DFT results

* Ru2BaO6 (P-31m, No. 162): r²SCAN highest magnetic moment on any atom 1.38 μB, Js 0.00 T, energy change from FM to the most stable non-FM ordering -254 meV per magnetic atom
* Mn2GeIrO6 (R3): r2SCAN+U highest magnetic moment on any atom 4.06 μB, Js 0.97 T, magnitude of the spin polarization at the Fermi level 100 %, energy change from FM to the most stable non-FM ordering 28 meV per magnetic atom
* HfAs2O6F2 (P-3, No. 147), no spin: r2SCAN+rVV10 volumetric mass density 4.62 g/cm3, atomisation energy per atom 5.13 eV/atom
* ordered HgBr0.5Cl0.5 (I4mm, No. 107): r2SCAN+rVV10 computed band gap 2.39 eV